Computed values

Cd3SeTe2 in P3m1, +1% uniaxial strain along [1-100] by DFT-PBE (remark: doubtful: the gap is so narrow that the bands may be inverted) => electron effective mass 0.04 m_e
ordered Ge0.5Sn0.5S2 in I-4, No. 82 by WC => electron effective mass 0.35 m_e
SnSi5C6 in C2, No. 5, +2.4% (100) biaxial strain, out-of-plane dimension fixed by DFT-PBEsol => electron effective mass 0.29 m_e
Ga3AlP3As in Cm, -1.5% biaxial strain in the (001) plane by PBE+D3(BJ) => electron effective mass 0.14 m_e
Si3GeP4SeO in P1, No. 1 by DFT-PBEsol => electron effective mass 0.31 m_e
LiBiBr4, sheet by GLLB-SC => electron effective mass 0.43 m_e
W3MoS4Se4 in Pm, No. 6, -1.5% axial strain in the [010] direction by DFT-PBE (remark: doubtful) => electron effective mass 0.60 m_e
ordered Hf0.5Ti0.5O2 in R-3m, No. 166, lattice parameters set to HfZrO4 values by DFT-PBE => electron effective mass 1.22 m_e
MoTe2, two-dimensional crystal by DFT-PBEsol (remark: doubtful) => electron effective mass 0.57 m_e
BaSrTi2O6 in Pm, +0.8% biaxial strain in the (100) plane by DFT-PBE => electron effective mass 0.62 m_e
GaAlO3 in Cm, No. 8, +3.6% [001]/[010] shear strain by DFT-PBE => electron effective mass 0.31 m_e
SnGeSi2O8 in Imm2, No. 44 by AM05 => electron effective mass 0.31 m_e